Computed values

TaMoSe4 (space group Pmma)
functional: OFR2
density of states within about 0.4 eV of the Fermi level: 0.540 states/eV per atom

Mg3Cu2Zn2P4 (space group P-3m1), arsenic atom occupying a phosphorus lattice site (3-fold site), sublattice concentration 1/12
functional: r2SCAN meta-GGA
density of states within about 0.4 eV of the Fermi level: 0.050 states/eV per atom

Ni6AlTe2 (space group Cm), neutral tellurium vacancy (8-fold site), simulation box of 36 atoms
functional: DFT (PBEsol)
density of states within about 0.4 eV of the Fermi level: 0.883 states/eV per atom

W3MoGe2Si6 (space group Pm), neutral Si vacancy (next to 2 Ge, 3 Si and 5 W), 24-atom cell
functional: DFT (PBEsol)
density of states within about 0.4 eV of the Fermi level: 0.367 states/eV per atom